DFT results

crystal & space group & case & theory & result \\
\hline
Ag2 Ba1 S3 Se1 Si1 & No. 35 & - & GGA-PBEsol & volume 22.9 Å³/atom \\
MgHg3S4 & R3m & - & GW (G0W0@r²SCAN) & theoretical band gap 0.74 eV \\
Al3 As6 Ga4 In1 Sb2 & No. 8 & ε = +2.4% along [100], all other strain components zero & HSE & theoretical band gap 0.90 eV \\
C3H5AuFAs & No. 11 & - & HISS & theoretical band gap 0.00 eV \\